crystal	system	functional	remark	result
near-interface O vacancy in polar-face SiO₂/4H-SiC interface model 4	5.1 Å into the amorphous SiO2 from interface 1, the Si face, (0001), of 4H-SiC against SiO2, total charge 0, reaction: Si-Si + a free H atom → Si• + H-Si, or a bridge of H	HSE06	one path at one site in one model; not checked against measurements	energy of the initial state relative to the neutral site alone and a free H atom 0.08 eV; energy of the transition state relative to the neutral site alone and a free H atom 0.13 eV; energy of the final state relative to the neutral site alone and a free H atom -2.26 eV
single oxygen vacancy near the interface between (100)-oriented orthorhombic HfO₂ and the amorphous SiO₂ beneath it	5.0 Å into the amorphous SiO2 from interface 1, total charge 0, reaction: Si-Si + a free H atom → Si• + H-Si, or a bridge of H	RPBE	one path at one site in one model; an end point may not be fully relaxed; may include a change elsewhere in the stack; the start is hardly a minimum; not checked against measurements	energy of the initial state relative to the neutral site alone and a free H atom 0.14 eV